We ran SCAN+rVV10 on trigonal Ge2 Si3 Sn1 (P3m1, no. 156) ([0001] axis strained uniaxially by -1.6%) and found that its E_strain is 2.901 meV/atom and its applied uniaxial stress (σ > 0 for tension) is -2.595 GPa.